First-principles data

crystal, space group, theory, net magnetic moment [μB per atom]
Ag8Cu2Mn, C2/m, DFT-HSE06, 0.4
PdNi2Al, P4/mmm, PBEsol+SOC, 0.2